PBEsol + transition-state theory with r2SCAN vibrations run on Si vacancy on the Si/W-terminated (103) surface of C11b WSi2, ideal cut (remark: the same calculation in r2SCAN missed its lab check on pure metals' adatoms; this ideal face wouldn't be stable in equilibrium) finished: log10 of the defect's own diffusion coefficient in cm²/s at 300 °C (along [010]) = -10.3
PBEsol + transition-state theory with r2SCAN vibrations run on Si surface vacancy on C11b MoSi2(103) with Mo/Si termination, ideal cut (remark: the same calculation in r2SCAN missed its lab check on pure metals' adatoms; this ideal face wouldn't be stable in equilibrium) finished: log10 of the defect's own diffusion coefficient in cm²/s at 300 °C (across [010]) = -17.7